{"formula": "unsupported (010) nanosheet comprising 6 cationic layers of orthorhombic Pca21-ZrO2", "case": "c as the polar axis, biaxial strain of -3%, no adsorbates", "xc": "r2SCAN+rVV10", "remark": "not checked against measurements; it may have no barrier to the lower form; only metastable", "surface stress fxx (x along the 4.93 Å cell edge, tensile > 0) [N/m]": 4.06, "τ⊥ (surface stress normal to the 4.93 Å cell edge, tension positive) [N/m]": 5.98, "surface shear stress magnitude along the 4.93 Å cell vector [N/m]": 0.76}